Simulation summary

## rutile germanium dioxide, Al at the Ge position, N↑ − N↓ equivalent to 1 μB at q = 0 and 0 μB at q = -1
HISS results
remark: such values missed their lab check
ħω_eff, charge state q = 0, along the 0/-1 configuration coordinate: 41 meV
lattice relaxation energy in charge state -1, starting from the relaxed structure of charge state 0: 1.60 eV
mean number of phonons emitted (Huang–Rhys factor) on relaxing in charge state -1 from the charge 0 geometry: 32
ħω_eff, charge state q = -1, along the 0/-1 configuration coordinate: 45 meV
spectral width of the emission at T = 0 K (e⁻ capture, initial q = 0): 0.67 eV

## monoclinic hafnium oxide (P2₁/c), pair made of Ti at the Hf position and interstitial N, N↑ − N↓ equivalent to 1 μB at q = 0 and 0 μB at q = -1
HSE06 results
remark: one charge is never the lowest (negative U)
acceptor level (-/0) above E_v: 2.55 eV
acceptor level (-/0) below E_c: 3.17 eV

## Zn2SnO4 (P4122), Ir on Zn's site, on the 4a site with 6 O neighbours at a mean 2.13 Å
HSE06 results
nearest-neighbor Ir-O distance (charge state +3): 1.92 angstrom
displacement of Ir from the lattice site in charge state +3: 0.08 angstrom
nearest-neighbor Ir-O distance (charge state +2): 1.98 angstrom
displacement of Ir from the lattice site in charge state +2: 0.10 angstrom
nearest-neighbor Ir-O distance (charge state +1): 2.06 angstrom
displacement of Ir from the lattice site in charge state +1: 0.12 angstrom

## amorphous 3:1:1 indium-gallium-zinc oxide, In atom (with a share of the trapped electrons; neighbours O at 2.15, 2.18, 2.23, 2.53 and 2.65 Å; nearest metal Zn at 3.13 Å; 1.75 Å from the defect) at an O vacancy (charge 0; the missing O was bonded to 2 In and 2 Zn; nearest metals In at 1.6 Å, In at 1.8 Å, Zn at 2.3 Å, Zn at 2.5 Å and Zn at 3.2 Å)
HSE06 ΔSCF on r2SCAN geometries results
remark: not checked against measurements; a learned potential made the glass; includes a lasting rearrangement of the glass
In 3d binding energy relative to the average for indium in the defect-free film: -0.11 eV